Computed values

| Formula | Symmetry | Functional | Height of the branch point above the valence-band top [eV] |
|---|---|---|---|
| MgCd2S3 | Cmc21 | an estimate of the branch point (r²SCAN) | 1.85 |
| ordered Sn0.8Ge0.2Te0.8Se0.2 | R3m, No. 160 | an estimate of the branch point (r²SCAN+rVV10) | -0.55 |
| beta-Ga2O3 | C2/m, No. 12 | an estimate of the branch point (r²SCAN) | 3.12 |
| BaCdO2 | Pnma, No. 62 | an estimate of the branch point (r²SCAN+rVV10) | 1.72 |
| spinel ZnIn2O4 | Fd-3m | an estimate of the branch point (r²SCAN) | 2.93 |
| low-cristobalite GaPO4 | - | an estimate of the branch point (r²SCAN) | 3.90 |
| alpha-quartz-type GaAsO4 | - | an estimate of the branch point (r²SCAN) | 3.66 |